Calculated properties

[LDA] SrTiO₃ perovskite, (111) film clamped to the lattice of BaSnO3, space group Cc, pseudocubic axes a ≤ b ≤ c, single domain at 0 K and fixed strain (remark: the same calculation in r2SCAN+rVV10 missed its lab check; the cell is polar, so this may be a frozen ferroelectric's response; r2SCAN+rVV10 missed a lab check of how strain shifts anatase's soft mode; omits the quantum motion that keeps real SrTiO3 non-polar): polarisation response to a 1 MV/cm field normal to the film, in the more polarisable sense = 3.14 μC cm⁻², out-of-plane Wst at 1 MV/cm (softer field polarity) = 1.57 J/cm³
[r2SCAN-D4/SMD//B3LYP-D4] breaking of the Si-O bond in a cluster model of SiO₂, SiF₃-OSiH₃, by HF with H₃O⁺ participation in the aqueous phase, 3 further explicit waters, etchant at 1 mol/L, its parts already together, an alternative to the lowest path found, associative path (remark: this method missed its lab check): overall free-energy barrier ΔG‡ (25 °C, largest climb from the reactants or any earlier minimum) = 47.5 kJ mol⁻¹
[transition-state theory on r2SCAN+rVV10] pristine Cu(111), reaction C4H10N* + H2O → BuNH2 + OH* at a full inhibitor layer of butylamine (bound by BuNH2 → C4H10N* + ½ H2; 6.1 per nm²), 1.48 nm² cell, gas at 10 Pa (remark: this method missed its lab check on layers' densities and losses; with estimated vibrations): Arrhenius activation energy for desorption of the gaseous product at 250 °C = 0.62 eV, log10 of the pre-exponential factor for product desorption in s⁻¹ at 250 °C = 19.0, log10 k_des (k_des in s⁻¹) for the gaseous product at 250 °C = 13.0
[B2GP-PLYP-D3(BJ)//ωB97X-D3(BJ)] gaseous Cu(O2CH), name: (formato)copper (remark: not checked against measurements; the double hybrid and the other functionals disagree): vertical ionization energy = 10.17 eV, adiabatic IP = 9.71 eV
[B2GP-PLYP-D3(BJ)//ωB97X-D3(BJ)] gaseous SiPh, name: phenylsilicon (remark: not checked against measurements): vertical ionization energy = 6.67 eV, adiabatic IP = 6.53 eV, vertical first electron affinity = 1.02 eV, electron affinity (adiabatic) = 1.11 eV, VDE (anion) = 1.09 eV
[r2SCAN+rVV10] Si(100)-(2×1), with one OH and one H on each dimer, and every OH on the same side of the row, band of the symmetric C-H stretch of CH3 bonded to Si (3 modes per cell) at the reacting site after the step O-H* + SiMe3(NMe2) → O-SiMe3* + HNMe2, 1.2 nm² cell (remark: the product may have lower forms): intensity-weighted mean harmonic frequency = 3012 cm⁻¹, Morse estimate of the anharmonic vibrational wave number = 2885 cm⁻¹, ν̃_harm with H replaced by ²H = 2164 cm⁻¹
[RPBE//r2SCAN+rVV10] hydroxylated monoclinic HfO2(-111), with 2.3 terminal OH and 2.3 bridging OH per nm², reaction O-H* + AlMe2(OiPr) → O-AlMe(OiPr)* + CH4 (first ligand exchange), 1.31 nm² cell (remark: not checked against measurements): E_ads before reaction (negative = bound) = -0.91 eV, ΔE_rxn (separated reactants → separated products) = -2.65 eV, overall reaction energy at the most favourable site found (isolated reactants → isolated products) = -2.88 eV, relative energy of the adsorbed product state before desorption (separated reactants = 0) = -2.40 eV, energy change on desorption of the product molecule (adsorbed → gas) = -0.24 eV
[r2SCAN-D4//ωB97X-D3(BJ)] gaseous Mo(CO)(PMe3), name: carbonyl(trimethylphosphine)molybdenum (remark: not checked against measurements): vertical ionization energy = 6.06 eV, adiabatic IP = 5.71 eV, vertical first electron affinity = 0.55 eV